Calculated properties

orthorhombic Ni2P4Sr (space group Fddd), r2SCAN-optimized geometry with lattice parameters a < b < c | PBEsol + Boltzmann transport with a constant relaxation time (remark: the same calculation in r2SCAN missed its lab check on Hall coefficients for a constant mean free path) | initial slope dρ_H/dB of the ordinary Hall resistivity for B ∥ a at 295 K (negative if electron-like) 1.22 ×10⁻¹⁰ m³/C | weak-field ordinary Hall coefficient at 295 K with the magnetic field along the b axis -4.19 ×10⁻¹⁰ m³/C | ordinary part of the weak-field Hall coefficient at 295 K for H//c (R_H < 0 if electron-like) 3.79 ×10⁻¹⁰ m³/C | 295 K ordinary Hall coeff. (low field, avg. over directions, − for electrons, + for holes) 0.271 ×10⁻¹⁰ m³/C
amorphous InGaZnO4 of low density (4.75 g/cm³), In atom (with a share of the trapped electrons; neighbours O at 2.14, 2.20 and 2.38 Å; nearest metal Zn at 2.75 Å; 3.74 Å from the defect) at an O vacancy holding one H (charge -1; as H on metal; the missing O was bonded to 2 In and 1 Ga; nearest metals Ga at 1.7 Å, In at 1.9 Å, Ga at 3.3 Å, Zn at 3.6 Å and In at 3.7 Å) | HSE06 ΔSCF on r²SCAN geometries (remark: not checked against measurements; a learned potential made the glass; it may ionize in a larger cell; metals trap two of the electrons, and in HSE06 such forms are almost never as stable as charge +1; without the cell's charged background, about 0.2 eV higher per unit of positive charge) | In 3d core-level binding energy shift relative to the In average in the defect-free film -1.42 eV
gas-phase dissociative ionization e⁻ + AlCl2(OiPr) → AlCl2⁺ + OiPr + 2 e⁻ | r²SCAN-D4//ωB97X-D3(BJ) (remark: not checked against measurements) | thermochemical threshold at 0 K 12.58 eV
V_O near the SiO2/Si3N4 interface, 1.5 Å from interface 1 in a-SiO2, coordinated by 2 Si | HSE06 (remark: one site in one model; includes a wider rearrangement of the stack; not converged with the cell's size; this method missed its lab check) | +2/0 CTL referenced to the VBM of amorphous Si3N4 0.03 eV | energy from the +2/0 transition level up to the amorphous Si3N4 CBM 4.41 eV | +2/0 CTL referenced to the VBM of amorphous SiO2 2.44 eV | energy from the +2/0 transition level up to the amorphous SiO2 CBM 5.03 eV
Mo(110), with half a layer of O in threefold hollows (2×1), C atom (in C6H16NSi; bonded to H, N and 2 C; one of 2 alike) of reacted SiH3(NiPr2) (split into C6H16NSi (on O) and H (on Mo)), coverage 0.89 per nm² | r²SCAN ΔSCF on r²SCAN+rVV10 geometries (remark: its lab check passed, but had no case like this; other products may be lower; the hole is probably overscreened in this small cell) | C 1s binding energy (referenced to the Fermi level, calibrated to one measured line) 285.86 eV
gas-phase ion-pair formation e⁻ + Ge(O)Me2 → GeMe2⁺ + O⁻ + e⁻ | CCSD(T)//ωB97X-D3(BJ) (remark: not checked against measurements) | thermochemical threshold at 0 K 11.43 eV
zinc-blende BP (space group F-43m), F on P's site, charge +1, 1 unpaired electron, F relaxed off the site, no free-carrier scattering, 1e20 defects/cm³ | PBEsol (partly with r²SCAN force constants) + T-matrix and Boltzmann transport (remark: the same calculation in r2SCAN missed its lab check on dopants that give free carriers; leaves out scattering by the defect's spin or reorientation; from a small supercell, whose images affect the defect strongly) | ⟨τ_ph-def⁻¹⟩ at 1.5 THz 0.41 ns⁻¹ | ⟨τ_ph-def⁻¹⟩ at 2 THz 1.4 ns⁻¹ | ⟨τ_ph-def⁻¹⟩ at 3 THz 11 ns⁻¹ | ⟨τ_ph-def⁻¹⟩ at 4 THz 210 ns⁻¹ | ⟨τ_ph-def⁻¹⟩ at 6 THz 130 ns⁻¹ | ⟨τ_ph-def⁻¹⟩ at 8 THz 150 ns⁻¹
electron attachment to an isolated Hf(SiH3)4 molecule with dissociation into neutral Hf(SiH3)3 and the SiH3⁻ anion | r²SCAN-D4//ωB97X-D3(BJ) (remark: not checked against measurements) | thermochemical threshold at 0 K 1.21 eV
dissociation of adsorbed SiBr3Cl into SiBr3* and Cl* on Si-terminated C54 TiSi2(111) | optB88-vdW//rev-vdW-DF2 (remark: the same calculation in rev-vdW-DF2 missed its lab check) | barrier height from the adsorbed reactant to the transition state 0.59 eV | E_TS − E(gas-phase reactant) 0.00 eV
an isolated pair of neutral Si and P atoms, lowest electronic state found, spin-unrestricted | scalar-relativistic CCSD(T) (remark: unlike r2SCAN's) | 2M_S at R = 0.3 Å 3
wurtzite AlN carrying Mg on the cation sublattice at 2.08% site occupancy and O on the anion sublattice at 2.08% site occupancy, fully relaxed, single Al47MgN47O SQS | LDA (remark: the same calculation in r2SCAN+rVV10 missed its lab check) | basal-plane high-frequency permittivity ε_∞,11, 3 ∥ c 4.42 | ε_∞,∥ 4.64
the gas-phase reaction Co(thd)3 → Co(thd)2 + thd, thd: 2,2,6,6-tetramethyl-3,5-heptanedionato | a collision-limit estimate on r²SCAN-D4//PBE0-D3(BJ) (remark: not checked against measurements; the functionals disagree widely) | common logarithm of an upper bound on the high-pressure-limit rate constant in s⁻¹ at 200 °C -7.4 | common logarithm of an upper bound on the high-pressure-limit rate constant in s⁻¹ at 300 °C -2.0 | common logarithm of an upper bound on the high-pressure-limit rate constant in s⁻¹ at 400 °C 1.8
appearance of H⁺ from gaseous BH2(NH3) under electron impact (co-products: BH(NH3) + 2 e⁻) | B2GP-PLYP-D3(BJ)//ωB97X-D3(BJ) (remark: not checked against measurements; a ground state's spin is unsure) | thermochemical threshold at 0 K 17.76 eV
Si, germanium-zinc pair (Ge_Si–Zn_Si), charge state 0, S = 1, approximately Cs symmetry | HSE06 (remark: the ground state is unsure) | total spin population on the Ge atoms 0.26 electrons | total spin population on the Si atoms 1.49 electrons | total spin population on the Zn atoms 0.25 electrons
amorphous Ga2O3 (a-Ga2O3), O atom (bonded to 3 Ga; 3.37 Å from the defect) at an O vacancy holding two H (charge 0; as two H on metals; the missing O was bonded to 4 Ga; nearest metals Ga at 1.8 Å, Ga at 2.1 Å, Ga at 2.2 Å, Ga at 2.3 Å and Ga at 3.2 Å) | HSE06 on r²SCAN geometries (remark: such values missed their lab check; a learned potential made the glass) | NQCC C_Q for ¹⁷O 5.78 MHz
SiC (space group P63mc), 4H polytype, in biaxial tension in (0001), equal strains in the plane, free along its normal | r2SCAN | strain energy E_s at biaxial strain ε = 24% 1285.3 meV/atom | strain energy E_s at biaxial strain ε = 26% 1434.0 meV/atom
amorphous SiO2 with 4.1 OH/nm², reaction O-[C4H12NSi]* + Ru(EtCp)(NC4H4) → O-Ru(NC4H4)* + [C4H12NSi]EtCp (Ru(EtCp)(NC4H4) = (ethylcyclopentadienyl)(pyrrolyl)ruthenium) at a full inhibitor layer of bis(dimethylamino)dimethylsilane (bound by SiMe2(NMe2)2 + H* → SiC4H12N* + C2H7N; 2.1 per nm²), less one molecule per cell,, cell footprint 1.45 nm², gas pressure set to 10 Pa | transition-state theory on rev-vdW-DF2//r²SCAN+rVV10 (remark: not checked against measurements; from a constrained structure, not a true saddle; one patch of a glass that a learned potential made; the final products' energy is unknown; the reference layer relaxed to a lower form; the slab has a lower form; with estimated vibrations) | log10 of the site-normalised net rate (s⁻¹) at 150 °C, parallel reactions not considered -49.2 | log10 of the site-normalised net rate (s⁻¹) at 250 °C, parallel reactions not considered -40.2 | log10 of the site-normalised net rate (s⁻¹) at 350 °C, parallel reactions not considered -34.1
amorphous In-Ga oxide (In:Ga = 3:1), O atom (bonded to 3 In; 3.78 Å from the defect) at interstitial H (charge +1; as a hydroxyl; nearest metals In at 2.6 Å, In at 2.6 Å, Ga at 2.8 Å, In at 2.8 Å and In at 3.2 Å) | LAK on r²SCAN geometries (remark: such values missed their lab check; a learned potential made the glass; includes a lasting rearrangement of the glass) | NQCC C_Q for ¹⁷O -3.46 MHz
pristine RuAl (110) facet, reacted WOCl4 (split into Cl3OW (on Al and Ru) and Cl (on Al and Ru)), adsorbed at a surface density of 1.00 × 10¹⁴ per cm² | r²SCAN on r²SCAN+rVV10 geometries (remark: other products may be lower) | work function after adsorption 5.07 eV
reaction CHNH2(a) → CNH2(a) + H(a) on RhSi(011) in the MnP structure with Si termination (axes b < a < c) | r²SCAN+rVV10//rev-vdW-DF2 (remark: not checked against measurements) | surface reaction energy ΔE, each adsorbate in its own cell 0.53 eV
amorphous InGaZnO_x (In/Ga/Zn molar ratio 2/1/2), In atom (bonded to 6 O; 3.56 Å from the defect) at an O vacancy holding one H (charge +1; as H on metal; the missing O was bonded to 1 In, 1 Ga and 2 Zn; nearest metals Zn at 2.0 Å, Zn at 2.0 Å, Ga at 2.2 Å, In at 2.9 Å and Zn at 3.1 Å) | HSE06 on r²SCAN geometries (remark: such values missed their lab check, which had only other elements; a learned potential made the glass; includes a lasting rearrangement of the glass) | ¹¹⁵In quadrupolar coupling constant C_Q 245 MHz
atomic Cl adsorbed on Rh(111) precovered with 6.0 N per nm², 1.01 nm² cell | rev-vdW-DF2 (remark: this method missed its lab check on clean surfaces; the layer has a lower arrangement that the search missed) | binding energy to the surface (negative if bound) -3.11 eV | adsorption energy difference from the bare surface (positive if weaker) 0.50 eV
MoO2Cl2 adsorbate on the clean (111) surface of aluminum, coverage 0.91 per nm², reacted: split into MoCl (on Al), 2 × O (on Al) and Cl (on Al), 2 Mo-O and 1 Mo-Cl bonds opened | vdW-DF2 (remark: the same calculation in r2SCAN+rVV10 missed its lab check; other products may be lower) | reaction energy for chemisorption from the gas, with reaction at the surface (negative = exothermic) -3.55 eV
gaseous SbFCl2⁻, doublet, anion of: dichlorofluoroantimony | ωB97X-D3(BJ) | ω_1 (harmonic, 6 modes in ascending order) 44 1/cm | ω_2 (harmonic, 6 modes in ascending order) 85 1/cm | ω_3 (harmonic, 6 modes in ascending order) 198 1/cm | ω_4 (harmonic, 6 modes in ascending order) 226 1/cm | ω_5 (harmonic, 6 modes in ascending order) 246 1/cm | ω_6 (harmonic, 6 modes in ascending order) 586 1/cm